[HSE06] HgSb2SeSCl2 (space group Cm) (remark: doubtful: two programs disagree under PBEsol): computed Eg = 1.7 eV